With r2SCAN ΔSCF on r2SCAN+rVV10 geometries, we obtain for a surface Hf atom (bonded to 4 O and 2 F, and to F of the adsorbate; 1.1 Å below the adsorbate-free surface's top heavy atom) beside intact adsorbed CHF3 on fluorinated monoclinic HfO₂(001) with 7.6 × 10¹⁴ bridging F atoms/cm² (coverage 0.95 per nm²) (remark: its lab check passed, but had no case like this; one of several forms of this termination; the surface is metastable, as it has a lower form; its calibration, in a metal, may not carry over; less sure for a transition metal in a compound) an EB(Hf 4f7/2) (adsorbate-free surface E_vac = 0, calibrated to one experimental line) of 22.79 eV.